Computed values

According to r2SCAN+rVV10, TiF6 (space group C2/m) has a calculated smallest direct gap of 1.43 eV. At the r2SCAN meta-GGA level, the K4Sc14S21 (001) surface (space group No. 8) shows an E_surf of 0.36 J m⁻². According to r2SCAN meta-GGA, Fe13Ir3 (space group No. 123) has a V/N of 12.5 Å^3/atom. At the r2SCAN meta-GGA level, the Si2BC2P (110) surface (space group No. 36) shows an E_surf of 2.52 J m⁻². According to r2SCAN meta-GGA, the (110) surface of Cu2GaO4 (space group I41/amd) has an E_surf of 1.04 J m⁻². According to r2SCAN meta-GGA, Sr2Ce4HfN8 (space group No. 139) has a volumetric mass density of 6.84 g cm⁻³, a ΔE vs. competing phases of 229 meV per atom and an atomisation energy per atom of 5.59 eV/atom. At the DFT (PBEsol) level, the Sc2ON (001) surface (space group No. 141) shows a vacuum work function of 1.72 eV. At the r2SCAN+rVV10 level, NaLaOTe (space group No. 129) shows a ΔEf of -2.42 eV/atom. At the r2SCAN meta-GGA level, the Ag16PbMg8Ge7Se32 (201) surface (space group No. 81) (remark: may be polar) shows an E_surf of 0.40 J m⁻². According to DD-r2SCANH with spin-orbit coupling, BaHgS2 (space group No. 26) has a calculated energy gap of 2.28 eV. According to r2SCAN meta-GGA, Zn2PI (space group No. 122) has a volumetric mass density of 4.66 g cm⁻³, a ΔE vs. competing phases of -12 meV per atom and an atomisation energy per atom of 2.35 eV/atom. At the r2SCAN+rVV10 level, K16Cd8Te15 (space group No. 5) shows a V/N of 37.6 Å^3/atom. At the r2SCAN+rVV10 level, the CsMgI3 (10-11) surface (space group No. 194) shows an E_surf of 0.23 J m⁻². At the HSE06 hybrid DFT level, BiS2 (space group No. 36) shows a calculated smallest direct gap of 1.70 eV. At the r2SCAN meta-GGA level, PbLa7GaAl7O24 (space group No. 146) shows an ion-clamped dielectric constant (r²SCAN) of 4.74. According to r2SCAN meta-GGA, Ti5C4N (space group No. 166) has a ΔEf of -1.20 eV/atom.